DFT (PBEsol) gives the yttrium gold silicide YAu2Si2 (space group I4/mmm) (lattice fixed to that of YCu2Si2) a DOS within ~0.2 eV of E_F of 0.189 states/eV per atom.
DFT-LDA gives the titanium molybdenum tungsten carbide Ti2Mo3WC3 (space group P3m1) a DOS within ~0.2 eV of E_F of 0.513 states/eV per atom.
HSE06 hybrid DFT gives Zr2MoMg intermetallic (space group P4/mmm) a DOS within ~0.2 eV of E_F of 0.709 states/eV per atom and a mean magnitude of the group velocity on the Fermi surface of 3.862 10⁵ m/s.
OFR2 predicts that AgYAl (space group P63/mmc) (on the lattice of MgYAl) has a DOS within ~0.2 eV of E_F of 0.613 states/eV per atom.
HSE06 hybrid DFT gives PtAg2Cu4 intermetallic (space group I4/mmm) a DOS within ~0.2 eV of E_F of 0.242 states/eV per atom.
HSE06 hybrid DFT predicts that BAl3N2P2 (space group P3m1) has a DOS within ~0.2 eV of E_F of 0.066 states/eV per atom.
DFT (PBEsol) gives the rubidium niobium chloride Rb2NbCl6 (space group Fm-3m) a DOS within ~0.2 eV of E_F of 1.072 states/eV per atom.
DFT-LDA predicts that Hf3NbNi2 (space group Fmm2) has a DOS within ~0.2 eV of E_F of 0.876 states/eV per atom.